Calculated properties

Calculations on NbCo2NiSi5 [P3m1, no. 156] with HSE06 yield a density of states within about 0.2 eV of the Fermi energy of 0.159 states/eV per atom.